monoclinic Ti3PbO7 (P2_1/m); r2SCAN; formation energy: -2.98 eV/atom
hexagonal Mo2Cs3Br9 (P6_3/mmc); r2SCAN+U+rVV10; largest atomic moment: 2.23 μB; magnetisation: 0.00 T; lead of parallel spins over the best other order: -36 meV per magnetic atom
monoclinic sodium nickel oxide, temperature: 300; HSE06; share of the heat-carrying phonons' scattering that is by four-phonon collisions at 300 K by the Boltzmann equation in HSE06: 9.6 %; free path beyond which half of the heat is carried at 300 K by the Boltzmann equation in HSE06: 18.1 nm
triclinic Cu9P8O32 (P-1); r2SCAN+U; bulk modulus: 53 GPa
langasite-type SNGS, temperature: 300, mass of: Sr, mass: 23.0; Boltzmann equation in the hybrid HSE06, with Sr's mass set to 23; mean lattice thermal conductivity at 300 K by the Boltzmann equation in HSE06, with one element's mass changed: 2.02 W/(m K); lattice thermal conductivity in its best direction at 300 K by the Boltzmann equation in HSE06, with one element's mass changed: 2.40 W/(m K); lattice thermal conductivity in its worst direction at 300 K by the Boltzmann equation in HSE06, with one element's mass changed: 1.83 W/(m K); ratio of the best direction's lattice thermal conductivity to the worst's at 300 K by the Boltzmann equation in HSE06, with one element's mass changed: 1.31; mean lattice thermal conductivity with one isotope of each element at 300 K by the Boltzmann equation in HSE06, with one element's mass changed: 2.03 W/(m K); mean width of the phonons, as a share of their frequency, at 300 K by the Boltzmann equation in HSE06, with one element's mass changed: 3.04 %
mu-Fe6Nb7; r2SCAN; bulk modulus: 179 GPa
orthorhombic ZrRh2Si (122) (Pnma); r2SCAN; surface energy: 2.13 J/m2
ZnIn2Te4 (I-4); r2SCAN; net magnetic moment: 0.00 μB/atom
orthorhombic InAsSe (Pbam); r2SCAN+rVV10; density: 5.51 g/cm³; energy above competing phases: 21 meV/atom; cohesive energy: 3.24 eV/atom
rhombohedral Ga2Co15Pr2 (R-3m); r2SCAN; density: 8.57 g/cm³; energy above competing phases: 119 meV/atom; states at Fermi level: 0.66 per eV per atom
orthorhombic germanium diselenide (GeSe2) (Ibam); r2SCAN+rVV10; formation energy: -0.26 eV/atom; vs lab value: GeSe2 (phase not stated): formation enthalpy = -90 kJ/mol (298 K)
tetragonal SnNi2Er2 (211) (P4/mbm), no spin; r2SCAN; work function: 3.72 eV
tetragonal BiAl2As (I-42d); r2SCAN+rVV10; density: 5.23 g/cm³; cohesive energy: 3.53 eV/atom
La2Pt3Ge (R-3m); r2SCAN; density: 12.97 g/cm³; energy above competing phases: 132 meV/atom; cohesive energy: 5.85 eV/atom; states at Fermi level: 0.55 per eV per atom
orthorhombic Ir3Lu2Si5 (Ibam); r2SCAN; formation energy: -0.98 eV/atom
orthorhombic InAu3Rb2 (Pmma); G₀W₀@r2SCAN; lifetime of electrons at 2 eV by G0W0: 7.9 fs; inelastic mean free path of electrons at 2 eV by G0W0: 3.6 nm; inelastic mean free path of electrons at 5 eV by G0W0: 1.0 nm; lifetime of holes at 2 eV by G0W0: 8.3 fs; inelastic mean free path of holes at 2 eV by G0W0: 2.8 nm
rhombohedral MoGaF6 (10-14) (R-3); r2SCAN+U; surface energy: 1.03 J/m2
ZnCr2O4 (Fd-3m); HSE06; theoretical band gap: 4.59 eV
Pm6ZnSe4 (Cmcm); r2SCAN+rVV10; volume: 27.2 Å³/atom
rhombohedral ordered ZnSe0.25S0.75 (R3m); perturbation theory (r2SCAN); electronic permittivity, as AMSET was given it: 5.7
hexagonal MoScB4 (P6/mmm); r2SCAN; shear modulus: 221 GPa; Young's modulus: 512 GPa
Mo3N2 (C2/m); rev-vdW-DF2; density: 9.39 g/cm³; energy above competing phases: 51 meV/atom; states at Fermi level: 0.30 per eV per atom
orthorhombic WTa3Te2S6 (Imm2); r2SCAN; ratio of the second-greatest to the greatest of the three principal plasma energies: 0.85; share of sunlight that a flat surface absorbs: 67 %; transmittance of daylight through a film 10 nm thick: 49 %; plasmonic quality −ε1/ε2 at 633 nm: 0.00; reflectance at 633 nm: 29 %; contrast of the reflectance between polarisations at 633 nm: 9 points
NaZn4Sb3 (P63/mmc), (10-12) surface; PBEsol; surface energy: 0.37 J/m2